Simulation summary

Task: estimate the HSE06 result for Li1 O1 Rb1 [#142].
Answer: calculated band gap 3.7 eV

Q: What does the study of doping limits (r2SCAN+rVV10, against HSE06's band edges) give for scandium(III) selenide [#70]?
A: The p-type doping limit above the valence-band top is 0.13 eV and the n-type doping limit below the conduction-band bottom is -0.75 eV.